Computed values

At the AM05 level, orthorhombic Al$_{3}$NiCu$_{2}$Ti$_{2}$Hf (No. 38) shows an enthalpy of formation of -0.42 eV atom⁻¹.
At the MS-PBEl level, LaIr3Ge2 (P6/mmm) shows an enthalpy of formation of -0.70 eV atom⁻¹.
According to DFT-HSE06, Cs2Na2PoTe (Imma) has an enthalpy of formation of -1.09 eV atom⁻¹.
At the SevenNet-l3i5 (machine-learned potential) level, cubic AlSr$_{3}$O (No. 221) shows an enthalpy of formation of -1.17 eV atom⁻¹.
At the SCAN+rVV10 level, monoclinic Nb$_{2}$TaLiO$_{8}$ (No. 8) shows an enthalpy of formation of -2.93 eV atom⁻¹.
At the DFT-PBEsol level, tetragonal LuSbTe (No. 139) shows an enthalpy of formation of -0.97 eV atom⁻¹.
At the r2SCAN+D3(BJ)-ATM level, orthorhombic AgScBaTe$_{2}$Se (No. 63) shows an enthalpy of formation of -1.47 eV atom⁻¹.
According to DFT (LDA), tetragonal Na$_{2}$Ca$_{2}$SeTeF$_{2}$ (No. 99) has an enthalpy of formation of -2.30 eV atom⁻¹.
According to DFT-r2SCAN, monoclinic Nb$_{4}$CN$_{3}$ (No. 6) has an enthalpy of formation of -0.89 eV atom⁻¹.
According to PBEsol+SOC, tetragonal Zr$_{2}$HfY (No. 123) has an enthalpy of formation of 0.14 eV atom⁻¹.
At the DFT-PBEsol level, monoclinic Mg$_{2}$BN$_{2}$Br (No. 15) shows an enthalpy of formation of -1.17 eV atom⁻¹.
At the PBEsol+D3(BJ) level, tetragonal In$_{2}$ZnLaMg (No. 119) shows an enthalpy of formation of -0.35 eV atom⁻¹.
According to DFT-HSE06, Sc4AlN5 (I4/m) (remark: doubtful: it includes the strain energy of another functional's geometry) has an enthalpy of formation of -1.89 eV atom⁻¹.
According to DFT-PBEsol, cubic AgSF$_{6}$ (No. 225) has an enthalpy of formation of -1.39 eV atom⁻¹.
According to DFT-PBEsol, Nb4Ta4SiGe3 (Amm2) has an enthalpy of formation of -0.40 eV atom⁻¹.
At the RPA@r2SCAN level, half-Heusler SnCoTa shows an enthalpy of formation of -0.31 eV atom⁻¹.
At the DFT-r2SCAN level, InAl2GaAs2Sb2 (Pm) shows an enthalpy of formation of -0.35 eV atom⁻¹.
According to DFT-PBEsol, orthorhombic InZnAg$_{2}$ (No. 65) has an enthalpy of formation of 0.02 eV atom⁻¹.
At the DFT-r2SCAN level, stannite ZnCu$_{2}$SiS$_{4}$ (No. 121) shows an enthalpy of formation of -0.69 eV atom⁻¹.
According to DFT (LDA), tetragonal Ge$_{3}$Si$_{2}$C (No. 119) (remark: doubtful: it includes the strain energy of another functional's geometry) has an enthalpy of formation of 0.40 eV atom⁻¹.
At the SCAN level, triclinic Po$_{3}$Se$_{2}$S$_{4}$ (No. 1) (remark: doubtful: it includes the strain energy of another functional's geometry) shows an enthalpy of formation of 0.05 eV atom⁻¹.
At the DFT-PBEsol level, Zn2Cd2OTe3 (C2) shows an enthalpy of formation of -0.52 eV atom⁻¹.
According to DFT-PBEsol, tetragonal Al$_{2}$Cu$_{2}$IrPtTi$_{2}$ (No. 115) has an enthalpy of formation of -0.69 eV atom⁻¹.
According to DFT-HSE06, trigonal Zn$_{2}$C (No. 164) has an enthalpy of formation of 1.00 eV atom⁻¹.
At the revTPSS level, rhombohedral Bi$_{2}$Au$_{3}$La$_{3}$SbH$_{3}$ (No. 146) (remark: doubtful: it includes the strain energy of another functional's geometry) shows an enthalpy of formation of -0.62 eV atom⁻¹.
At the DFT-r2SCAN level, monoclinic InTlK$_{2}$O$_{4}$ (No. 10) shows an enthalpy of formation of -1.49 eV atom⁻¹.
According to DFT-HSE06, hexagonal Ti$_{4}$PN$_{2}$S (No. 187) has an enthalpy of formation of -1.61 eV atom⁻¹.
According to DFT-r2SCAN, Cd4ZnSe5 (I-4m2) has an enthalpy of formation of -0.77 eV atom⁻¹.
At the revTPSS level, rhombohedral RhLa$_{2}$ (No. 166) (remark: doubtful: it includes the strain energy of another functional's geometry) shows an enthalpy of formation of -0.40 eV atom⁻¹.
At the r2SCAN+SOC level, In2AlSb3 (P3m1) shows an enthalpy of formation of -0.24 eV atom⁻¹.
According to DFT-HSE06, Nb5VIn2 (I4/mmm) has an enthalpy of formation of -0.08 eV atom⁻¹.
At the MACE-MPA-0+D3(BJ) (machine-learned potential) level, trigonal Sc$_{2}$SSeH$_{2}$ (No. 164) shows an enthalpy of formation of -1.39 eV atom⁻¹.